DFT results

According to ωB97M-V//ωB97X-D3(BJ), the gas-phase dissociative ionization e⁻ + SiH2(OiPr) → SiH(OiPr) + H⁺ + 2 e⁻ (remark: not checked against measurements) has a thermodynamic threshold (T = 0 K) of 15.61 eV.

According to HSE06, a Si dangling bond (backed by two Si and one O) with added F near the interface of HfO2/SiO2 on Si(001) (0.5 Å into the Si from interface 4, the lower (001) face of Si against SiO2) (remark: one site in one model) has a net spin moment, q = 0 of 0.00 Bohr magnetons, a shortest bond distance from the F atom, to a neighbouring Si, charge state 0 of 1.597 Å and a net atomic charge on the F atom from IAO population analysis, charge state 0 of -0.54 e.

According to rev-vdW-DF2//r2SCAN+rVV10, the reaction OctSH → C8H17S* + H* (by C-H scission; OctSH = 1-octanethiol) on bare Ru(0001) (1.57 nm² cell) (remark: r2SCAN+rVV10 missed its lab check on barriers) has a TS energy relative to separated reactants of -1.53 eV.

At the r2SCAN+rVV10//rev-vdW-DF2 level, the reaction NH3* + F* → NH2* + HF* on Rh(111) precovered with 6.0 N per nm² (in-plane cell area 1.01 nm²) (remark: not checked against measurements; the layer rearranges into a lower form than its reference; the layer has a lower arrangement that the search missed; the slab's lower magnetic state isn't used) shows a ΔE_rxn (species adsorbed separately) of 0.57 eV.

According to r²SCAN, an O atom (bonded to 2 In and 2 Zn; 2.43 Å from the defect) at interstitial H (charge -1; as H on metal; nearest metals Zn at 1.7 Å, Zn at 1.8 Å, In at 2.1 Å, In at 3.1 Å and In at 3.3 Å) in amorphous In-Ga-Zn-O (In:Ga:Zn = 2:1:1) (remark: such values missed their lab check; a learned potential made the glass; usually not the lowest form at this charge) has a ¹⁷O QCC (C_Q) of 1.63 MHz and an electric-field-gradient (EFG) asymmetry η of 0.26.

According to ωB97M-V/SMD//B3LYP-D4, Ta-O bond breaking by HF2⁻(aq) in Ta2O5 modeled as a TaO(OH)2-OTaO(OH)2 cluster (3 extra explicit H2O, [etchant] = 1 M, incoming ligand coordinates to the metal first) (remark: this method missed its lab check; the change with temperature is unreliable; rough, as its top isn't a saddle; the metal has fewer neighbors than in many solids, so may react far more easily than its film; the metal may hold too few waters; ωB97M-V's barriers on metals are below measured ones; forms with a further bridge, which can be much lower, were left out) has a Gibbs free energy barrier at 80 °C (largest rise from the reactants or any preceding minimum) of 88.1 kJ mol⁻¹ and a log₁₀(k_TST/s⁻¹) per bond (80 °C, [etchant] = 1 M) of -0.2.

According to rev-vdW-DF2 with spin-orbit coupling, a bilayer of H-WSTe (Te-W-S from the bottom) on MoSe2 in AbA BcB stacking (bottom-up stacking notation, uppercase anions, strained into a commensurate 1×1 cell) (remark: not checked against measurements) has an E_VBM relative to the top-surface vacuum level, at k = Γ + 0.06(K − Γ) of -5.950 eV, a share of the VBM partial charge density in layer 1 from the bottom of 2 %, a share of the VBM partial charge density in layer 2 from the bottom of 98 %, a conduction band minimum at K relative to the top vacuum level of -5.401 eV, a share of the CBM partial charge density in layer 1 from the bottom of 100 % and a share of the CBM partial charge density in layer 2 from the bottom of 0.00 %.

According to r2SCAN+rVV10, the reaction SiHCl3(g) → SiHCl2* + Cl* (dissociative adsorption; SiHCl2 goes to the Ge atom and Cl to the Si atom) at the two atoms of one dimer (bare Si and bare Ge) on otherwise H-terminated Si0.75Ge0.25(001)-(2×1), coherently strained to Si (−1.0% strain) (A = 2.36 nm² per surface cell) (remark: one random arrangement of the alloy) has a d(Si–Ge) at the TS (bond formed) of 2.99 Å, a d(Cl–Si) at the TS (bond formed) of 2.37 Å, a TS bond length of the Si–Cl bond that is cleaved of 2.18 Å and a lower bound on the size of the imaginary frequency along the reaction coordinate at the TS of 88 cm^-1.

At the PBE0-D3(BJ)//ωB97X-D3(BJ) level, the gas-phase insertion Ti(N(CH3)2)2Cl2 + SiH2 → Ti(N(CH3)2)2(SiH2Cl)Cl (remark: the same calculation in ωB97M-V missed its lab check on transition metals' reaction enthalpies) shows a reaction enthalpy ΔH_r (298 K) of -167.8 kJ mol⁻¹.

At the HSE06-D3(BJ)//r2SCAN+rVV10 level, the reaction Mo(MeCp)(CO)2(NO) → Mo(CO)2(NO)* + MeCp* (Mo(MeCp)(CO)2(NO) = dicarbonyl(methylcyclopentadienyl)(nitrosyl)molybdenum) on a-TiO2 (4.1 OH/nm²) (A = 1.46 nm² per cell) (remark: r2SCAN+rVV10 missed its lab check on barriers; a lower path may exist; one patch of a glass that a learned potential made; the saddle may be that of another motion) shows an activation barrier relative to the adsorbed state of 2.00 eV and a TS energy relative to separated reactants of 0.80 eV.

At the r2SCAN+rVV10 level, the reaction O-[C4H12NSi]* + MoO2Cl2 → O-MoOCl2(O[C4H12NSi])* at a full inhibitor layer of bis(dimethylamino)dimethylsilane (bound by SiMe2(NMe2)2 + H* → SiC4H12N* + C2H7N; 2.0 per nm²), less one molecule per cell, on β-Si3N4(0001) with 6.0 OH and 6.0 NH per nm² (1.50 nm² cell) (remark: not checked against measurements; the slab has a lower form) shows a TS energy relative to separated reactants of 1.38 eV, an activation barrier relative to the adsorbed state of 2.31 eV and a reaction energy from the separated reactants to the adsorbed products of -0.49 eV.

At the r2SCAN-D4/SMD//B3LYP-D4 level, the aqueous oxidation of the Ge-H bond of GeH(GeH3)2-H (a cluster model of germanium) by H2O2 with NH3 (3 extra explicit H2O, preassociated etchant at 1 mol/L, concerted oxidation) (remark: this method missed its lab check) shows a free energy of the pre-reaction complex with respect to the isolated reactants at 25 °C of 24.0 kJ mol⁻¹, a Gibbs energy of the transition state relative to the separated reactants (Ge-O forms, H-O forms, Ge-H breaks, O-O breaks and H transfer, 25 °C) of 91.6 kJ/mol and a G(product complex) − G(separated reactants) at 25 °C of -329.6 kJ mol⁻¹.

At the r²SCAN level, the fcc Cu(111) / 3 atomic planes of Ta-terminated WC-type TaN(0001) / fcc Cu(111) junction (lowest layer named first, shared in-plane supercell holding 4:3:4 surface cells, peak strain 0.4%, angle between close-packed rows across the lower interface 30°, across the upper 30°, metal on the two sides in twinned orientations) (remark: this method missed its lab check; an idealized interface; it has moments that may be an artifact) shows a W_adh (TaN/upper Cu) of 3.91 J/m^2.

At the ωB97M-V//ωB97X-D3(BJ) level, the gas-phase dissociative electron attachment e⁻ + SnMe3(CH2SiMe3) → SnMe3⁻ + CH2SiMe3 (remark: not checked against measurements) shows a thermodynamic threshold (T = 0 K) of 1.49 eV.

At the r2SCAN+rVV10 level, tetragonal (P42/nmc) Hf0.5Zr0.5O2 with N on 1.56% of the anion sites and F on 1.56% of the anion sites (stress-free, one quasi-random Hf16Zr16O62NF cell) (remark: not checked against measurements) shows a shortest edge length of the pseudo-cubic unit cell of 5.071 Å, an intermediate pseudo-cubic cell parameter of 5.072 Å and a maximum pseudocubic lattice parameter of 5.194 Å.

At the ωB97M-V/SMD//B3LYP-D4 with 12 explicit outer waters level, C4H6NO4⁻(aq) (singlet, protonated at amine N; ligand, in any protonation state: iminodiacetate) shows an avg. total IAO charge on outer H₂O of -0.45 e.

According to HSE06 on r2SCAN geometries, a Ga atom (bonded to 4 O at 1.82 to 1.87 Å) (the higher in coupling of 2 such) in reduced-density amorphous InGaZnO4 (ρ = 4.75 g cm⁻³) (undefected host, quenched structure no. 5) (remark: such values missed their lab check; a learned potential made the glass) has a nuclear quadrupole coupling constant C_Q of ⁷¹Ga of -5.3 MHz.

At the rev-vdW-DF2 level, an ordered monolayer of the carboxylic acid C7H6O2 (R-COOH → RCOO* + ½ H2, R = phenyl) on bare Co(0001) surface (1-molecule cell, 3.17 molecules/nm²) (remark: this kind of calculation missed its lab check; such tilts were far too large) shows a chain tilt θ_t away from the perpendicular to the surface of 8 degrees.

At the ωB97M-V//r2SCAN+rVV10 level, the reaction O-H* + Ru(EtCp)2 → O-Ru(EtCp)* + EtCpH (Ru(EtCp)2 = bis(ethylcyclopentadienyl)ruthenium) at a full inhibitor layer of butylphosphonic acid (bound by BuPO3H2 + OH* → PC4H10O3* + H2O; 4.5 per nm²) on hydroxylated monoclinic ZrO2(-111) facet bearing 4.5 bridging OH groups per square nanometer (A = 1.33 nm² per cell) (remark: not checked against measurements; from a constrained structure, not a true saddle; the reference layer relaxed to a lower form) shows a TS energy relative to separated reactants of 9.35 eV, an activation barrier relative to the adsorbed state of 10.32 eV and a shift of the transition-state energy by the inhibitor, inhibited less uninhibited surface, each at its best site of 8.34 eV.

At the HSE06 + Boltzmann transport with a constant mean free path level, BaGe3 (No. 194) (r²SCAN geometry) (remark: the same calculation in r2SCAN missed its lab check; so anisotropic that a polycrystal's value can lie far from the mean) shows a n_H(295 K) from the magnitude of the mean Hall coefficient of 0.606 ×10²² cm⁻³ and a 295 K Hall mobility per nm of MFP of 5.79 cm²/Vs.

According to r²SCAN, an O atom (of a hydroxyl; neighbours Zn at 1.98 Å (which has 4 O), In at 2.16 Å (5 O); H at 0.983 Å; 0.98 Å from the defect) at interstitial H (charge -1; as a hydroxyl; nearest metals In at 2.5 Å, Zn at 2.5 Å, In at 2.9 Å, Zn at 3.0 Å and In at 3.2 Å) in amorphous In-Ga-Zn-O (In:Ga:Zn = 2:2:1) (remark: such values missed their lab check; a learned potential made the glass; metals trap two of the electrons, and in HSE06 such forms are almost never as stable as charge +1; includes a lasting rearrangement of the glass) has a ¹⁷O QCC (C_Q) of 5.42 MHz and an electric-field-gradient (EFG) asymmetry η of 0.72.

At the LAK + Boltzmann transport with a constant relaxation time level, TiRh3 (No. 221) (r²SCAN geometry) (remark: the same calculation in r2SCAN missed its lab check on Hall coefficients for a constant mean free path) shows an initial slope dρ_H/dB of the ordinary Hall resistivity at 295 K (negative if electron-like) of 2.06 ×10⁻¹⁰ m³/C.

According to ωB97X-D3(BJ), the TS of the addition channel leading to OsO3(NH2)(OH) in the gas-phase reaction of OsO4 with NH3 (reaction path with spin multiplicity 1) has a length of the H-N bond being cleaved of 1.40 Å, a Mayer bond order of the scissile hydrogen–nitrogen bond of 0.34, a r(Os–N) for the bond being formed of 2.19 Å, a MBO of the forming Os–N bond of 0.66, a r(H–O) for the bond being formed of 1.12 Å and a MBO of the forming H–O bond of 0.62.

At the r2SCAN+rVV10 level, the reaction SiH2Cl* + H* → SiH2* + HCl(g) (elimination from an adsorbed fragment; the group's Cl leaves with the other site's H, and its Si atom bonds to that site) at the two atoms of one dimer (Si-SiH2Cl and Si-H) on otherwise H-covered Si(001) with a (2×1) reconstruction (A = 2.36 nm² per surface cell) (remark: not checked against measurements) shows a net reaction energy to the desorbed, separated products of 2.15 eV, a reaction energy, final state = products on the surface before desorption of 1.91 eV and a ΔE_des of the gaseous product of 0.25 eV.